Boltzmann equation in PBEsol predicts that Ba6SrCa2Al6O18 (R-3m) (temperature: 600) has a phonon ⟨Γ/ω⟩ at 600 K (PBEsol, BTE) of 11.10 %.